Computed values

We ran r2SCAN meta-GGA on Y2O2(O2) [C2/m] and found that its m_h* (∥ b) is 1.5 mₑ, its hole band mass in a direction inclined at 3° to [100] is 1.7 mₑ and its effective mass of holes at 3° to the ab-plane normal is 7.3 mₑ.

When K₆OBr₄ [R3̄c] is calculated with r2SCAN+rVV10, the hole effective mass along c is 6.4 mₑ.

When NaLiPdF₆ [P4₂nm] is calculated with r2SCAN meta-GGA, the effective hole mass parallel to the ab plane is 5.3 mₑ.

When C12H10O2 [P21/c] is calculated with r2SCAN+rVV10, the effective mass of holes at 3° to the c-axis is 2.9 mₑ, the m_h* (∥ b) is 5.8 mₑ and the effective mass of holes at 3° to the bc-plane normal is 42 mₑ.

We ran r2SCAN+U on Mn₃Sn(PO₄)₄ [Pm] and found that its m_h* (∥ b) is 1.4 mₑ and its hole effective mass along c is 15 mₑ.

We ran r2SCAN+rVV10 on C₁₄H₈N₂S₂ [P2₁/c] and found that its m_h* (∥ b) is 0.74 mₑ and its effective mass of holes at 17° to the bc-plane normal is 0.90 mₑ.

When Na2MgSiO4 [Pna21] is calculated with r2SCAN meta-GGA, the hole effective mass along c is 6.8 mₑ and the m_h* (∥ b) is 12 mₑ.

When Tl₃CeCl₇ [Cm] is calculated with r2SCAN+rVV10, the hole effective mass at 12° from [101] is 1.0 mₑ, the m_h* along [101̄] is 3.2 mₑ and the m_h* (∥ b) is 4.5 mₑ.